We ran PBEsol on cleavage along a (110) plane doped with Cu at Fe sites in Fe in Im3̄m (1 Cu per 4 primitive in-plane unit cells (planar density 4.55 × 10¹⁴ cm⁻²), electrically neutral cell, fracture plane between layers initially 1.97 Å apart) and found that its maximum local magnetic moment at a rigid opening of 2.2 Å is 2.67 μ_B and its max. atomic magnetic moment (rigid cleavage, fully separated) is 2.66 μ_B.
When a free-standing 0.44 nm diameter [111] nanowire of Ir in Fm-3m (7 atoms per repeat) is calculated with PBEsol on rescaled r²SCAN geometries (remark: another spin state competes), the largest local magnetic moment on any atom is 1.41 μ_B, the minimum atomic magnetic moment m_min (negative when opposite to the largest moment) is 0.41 μ_B and the sum of local magnetic moments per 7-atom cell is 7.34 μ_B.